{"formula": "C2H5 adsorbed on Mo(110) already carrying 5.3 I adatoms per square nanometre", "case": "1.12 nm² surface supercell", "xc": "RPBE//rev-vdW-DF2", "remark": "the same calculation in rev-vdW-DF2 missed its lab check on clean surfaces", "formation energy (against CH4(g) and H2(g)) [eV]": 2.44, "change in adsorption energy from the clean surface (positive if weaker) [eV]": 1.12}
{"formula": "atomic H adsorbate on Si-terminated t-WSi2(112) with 7.2 preadsorbed Si/nm²", "case": "1.24 nm² surface supercell", "xc": "optB88-vdW//rev-vdW-DF2", "remark": "the same calculation in rev-vdW-DF2 missed its lab check on clean surfaces; the surface itself rearranges; an adsorbed state may be short-lived", "formation energy (against H2(g)) [eV]": -0.39, "change in adsorption energy from the clean surface (positive if weaker) [eV]": 0.19}
{"formula": "antimony on the silicon site near the Si4O5N2/silicon(001) interface", "case": "1.2 Å into the amorphous Si4O5N2 from interface 2, at a site bonded to 1 N + 3 O, Fermi level at the VBM of Si, against rhombohedral Sb and Si", "xc": "HSE", "remark": "one site in one model; not converged with the cell's size; not checked against measurements", "formation energy (charge +1) [eV]": 4.18, "formation energy (charge 0) [eV]": 5.03}
{"formula": "interstitial O near the interface of SiO2 on the polar faces of GaN", "case": "0.1 Å into the GaN from interface 1, the Ga face, (0001), of GaN against SiO2, bonded to 2 Si at charge 0, bonded to 2 Ga at charge -2, Fermi level at the VBM of GaN, against O2 molecules", "xc": "r²SCAN", "remark": "one site in one model; the defect moves or rebonds away from this site; not checked against measurements", "formation energy (charge 0) [eV]": 0.05}
{"formula": "SiClI surface species on a Mo5Si3(110) slab with silicon termination", "xc": "RPBE//rev-vdW-DF2", "remark": "the same calculation in rev-vdW-DF2 missed its lab check", "formation energy (against HCl(g), SiH4(g), HI(g) and H2(g)) [eV]": -1.88}
{"formula": "interstitial O near the interface of Al2O3 on GaN(0001)", "case": "3.2 Å into the GaN from interface 1, the Ga face, (0001), of GaN against Al2O3, bonded to 4 Ga at charge +2, bonded to 2 Ga + 1 N at charge 0, Fermi level at the VBM of GaN, against O2 molecules", "xc": "HSE", "remark": "one site in one model; not checked against measurements", "formation energy (charge 0) [eV]": 1.49}
{"formula": "interstitial N near the interface of amorphous Al2O3 on amorphous InGaZn4O7", "case": "1.7 Å into the amorphous InGaZn4O7 from interface 1, bonded to 1 Al + 2 O at charge +3, bonded to 1 O + 3 Zn at charge -1, Fermi level at the VBM of amorphous InGaZn4O7, against N2 molecules", "xc": "HISS", "remark": "one site in one model; not checked against measurements", "formation energy (charge 0) [eV]": 3.82, "formation energy (charge -1) [eV]": 7.10}
{"formula": "interstitial O near the interface of amorphous Al2O3 on amorphous InGa3Zn2O8", "case": "0.2 Å into the amorphous InGa3Zn2O8 from interface 1, bonded to 1 O at charge +2, bonded to 2 Ga + 2 Zn at charge -2, Fermi level at the VBM of amorphous InGa3Zn2O8, against O2 molecules", "xc": "r²SCAN", "remark": "one site in one model; its depth differs with its charge; not checked against measurements", "formation energy (charge -1) [eV]": 1.79, "formation energy (charge -2) [eV]": 2.62}
{"formula": "nitrogen on the oxygen site near the Al2O3/Al0.25Ga0.75N(0001) interface", "case": "1.1 Å into the amorphous Al2O3 from interface 2, the N face, (000-1), of Al0.25Ga0.75N against Al2O3, at a site bonded to 3 Al, Fermi level at the VBM of Al0.25Ga0.75N, against N2 molecules and O2 molecules", "xc": "r²SCAN", "remark": "one site in one model; not checked against measurements", "formation energy (charge +1) [eV]": 4.54, "formation energy (charge 0) [eV]": 4.70, "formation energy (charge -1) [eV]": 6.35}
{"formula": "amorphous aluminum tin zinc oxide (Al:Sn:Zn = 1:2:4 in atomic ratio) with interstitial hydrogen", "case": "mean over sites, Fermi level at the conduction band minimum, against ½H2", "xc": "HSE06 (relaxed in HSE06)", "remark": "a learned potential made the glass; not checked against measurements; some of its traps are shallow in r2SCAN, and may ionise in a larger cell", "formation energy (charge -1) [eV]": -0.05}
{"formula": "H/Mo3Si(110) (adatom, Si-terminated surface, preadsorbed F at 17.7 nm⁻²)", "case": "1.35 nm² surface supercell", "xc": "optB88-vdW//rev-vdW-DF2", "remark": "the same calculation in rev-vdW-DF2 missed its lab check on clean surfaces; the surface itself rearranges", "formation energy (against H2(g)) [eV]": 0.11, "change in adsorption energy from the clean surface (positive if weaker) [eV]": 0.14}
{"formula": "Cl_O in amorphous In-Zn oxide (In:Zn = 2:1)", "case": "mean over sites, E_F = E_c, versus ½Cl2 and ½O2", "xc": "HSE06 (relaxed in HSE06)", "remark": "a learned potential made the glass; not checked against measurements; some sites trap no further electrons", "formation energy (charge +1) [eV]": 0.91}
{"formula": "CH3C(CH)CH3 adsorbed on Al/Ru-terminated RuAl(110)", "xc": "r2SCAN+rVV10//rev-vdW-DF2", "remark": "the same calculation in rev-vdW-DF2 missed its lab check; the slab's lower magnetic state isn't used", "formation energy (against CH4(g) and H2(g)) [eV]": 2.80}
{"formula": "aluminum adatom on the (111) surface of platinum", "xc": "r2SCAN+rVV10//rev-vdW-DF2", "remark": "the same calculation in rev-vdW-DF2 missed its lab check", "formation energy (against Al(s)) [eV]": -1.67}
{"formula": "H2O/2OH defect from one additional water molecule in amorphous In-Ga-Zn-O (cation composition 1:4:1)", "case": "mean over void-neighbouring sites, Fermi level at the conduction band minimum, with gaseous water as reference", "xc": "r²SCAN", "remark": "a learned potential made the glass; not checked against measurements, and a related check on crystals missed; without dispersion", "formation energy (charge 0, as two hydroxyls) [eV]": -0.78, "formation energy (charge 0, as a whole molecule) [eV]": -0.50}
{"formula": "substitutional N on the O site near the Si3N4 surface covered with SiO2", "case": "1.4 Å into the amorphous SiO2 from interface 2, at a site bonded to 2 Si, Fermi level at the VBM of amorphous Si3N4, against N2 molecules and O2 molecules", "xc": "HISS", "remark": "one site in one model; not checked against measurements", "formation energy (charge +1) [eV]": 4.68, "formation energy (charge 0) [eV]": 5.18, "formation energy (charge -1) [eV]": 6.95}
{"formula": "CH3N(CH2)CH2CH2N(CH3)CH3 adsorbed on Al/Co-terminated CoAl(110) precovered with 2.2 I per nm²", "case": "0.91 nm² cell", "xc": "optB88-vdW//rev-vdW-DF2", "remark": "the same calculation in rev-vdW-DF2 missed its lab check on clean surfaces", "formation energy (against CH4(g), NH3(g) and H2(g)) [eV]": 4.61, "change in adsorption energy from the clean surface (positive if weaker) [eV]": -0.10}
{"formula": "interstitial H near the interface of SiO2 on the polar faces of Al0.25Ga0.75N", "case": "1.5 Å into the amorphous SiO2 from interface 1, the metal face, (0001), of Al0.25Ga0.75N against SiO2, bonded to 1 O at charge +1, bonded to 1 Ga at charge -1, Fermi level at the VBM of Al0.25Ga0.75N, against H2 molecules", "xc": "HSE", "remark": "one site in one model; not checked against measurements", "formation energy (charge +1) [eV]": -2.45, "formation energy (charge -1) [eV]": 2.64}
{"formula": "Ir(cod)Cp adsorbed on Ir(211) precovered with 7.7 CO per nm²", "case": "1.82 nm² cell, cod: 1,5-cyclooctadiene", "xc": "RPBE//rev-vdW-DF2", "remark": "the same calculation in rev-vdW-DF2 missed its lab check on clean surfaces", "formation energy (against Ir(cod)Cp(g)) [eV]": 0.73}
{"formula": "vacancy on the C site near the interface of SiO2 on the polar faces of 4H-polytype SiC, model 3", "case": "1.2 Å into the 4H-SiC from interface 1, the Si face, (0001), of 4H-SiC against SiO2, at a site bonded to 4 Si, Fermi level at the VBM of 4H-SiC, against graphite", "xc": "HISS", "remark": "one site in one model; not checked against measurements", "formation energy (charge 0) [eV]": 4.70, "formation energy (charge -1) [eV]": 7.91}
{"formula": "O-vacancy defect near the interface of an amorphous La2O3 film on amorphous HfO2", "case": "3-coordinated site (all Hf) in a-HfO2, 3.2 Å away from interface 2, E_F at the top of the a-La2O3 valence band, μ set by molecular O2", "xc": "HSE", "remark": "one site in one model; not checked against measurements", "formation energy (charge +1) [eV]": 2.73, "formation energy (charge 0) [eV]": 6.19, "formation energy (charge -1) [eV]": 10.23, "formation energy (charge -2) [eV]": 14.43}
{"formula": "SiCH3 adsorbed on Ni-terminated δ-Ni2Si(100) (axes b < a < c) precovered with 2.9 PF3 per nm²", "case": "1.05 nm² cell", "xc": "RPBE//rev-vdW-DF2", "remark": "the same calculation in rev-vdW-DF2 missed its lab check on clean surfaces", "formation energy (against CH4(g), SiH4(g) and H2(g)) [eV]": -0.06, "change in adsorption energy from the clean surface (positive if weaker) [eV]": 0.22}
{"formula": "atom of hydrogen bound to the silicon-terminated (10-12) face of NbSi2 already covered with 7.8 CH3O units per square nanometer", "case": "1.53 nm² surface supercell", "xc": "rev-vdW-DF2", "remark": "this method missed its lab check on clean surfaces; the surface itself rearranges", "formation energy (against H2(g)) [eV]": -0.13, "change in adsorption energy from the clean surface (positive if weaker) [eV]": 0.33}
{"formula": "amorphous indium gallium zinc oxide (In:Ga:Zn = 4:2:3 in atomic ratio) with interstitial oxygen", "case": "site hosting a peroxo group at defect charge 0, one O neighboring Zn at 1.91 Å and In at 2.18 Å, its partner three In at 2.22, 2.28 and 2.31 Å, Fermi level at the bottom of the conduction band, with respect to 1/2 O2", "xc": "HISS", "remark": "a learned potential made the glass; not checked against measurements, and a related check on crystals missed; a single hole may be bound too weakly; one site in one model; a lower form of another sort isn't counted", "formation energy (charge -1) [eV]": -0.19}